First-principles data

interstitial hydrogen near the interface between amorphous Al₂O₃ and the underlying amorphous InGaZnO₄, 1.7 Å from interface 2 in a-InGaZnO₄, bonded to 1 O for q = +1 and to 1 In for q = -1 by HISS (remark: one site in one model; one charge is only metastable; the glass itself may hold the carrier; the same calculation in HSE06 missed its lab check) → (+1/-1) charge transition level above the VBM of amorphous InGaZnO₄ 3.89 eV
V_O + H near the interface of a-SiO₂ on a-InGaZnO₄ (model 2), in the amorphous InGaZnO₄, 0.5 Å away from interface 2 by HISS (remark: one site in one model; the glass itself may hold the carrier; the passivant doesn't stay bonded at the defect; includes a wider rearrangement of the stack; the same calculation in HSE06 missed its lab check) → (+3/+1) charge transition level above the VBM of amorphous InGaZnO₄ 3.17 eV
O vacancy near the amorphous HfO₂/amorphous InGaZnO₄ interface, in the amorphous HfO₂, 1.1 Å away from interface 1 by HISS (remark: one site in one model; one charge is only metastable; a nearby site is lower; a lower state of another sort isn't counted; a lower structure may be missing; the same calculation in HSE06 missed its lab check) → (+2/+1) charge transition level above the VBM of amorphous InGaZnO₄ 3.92 eV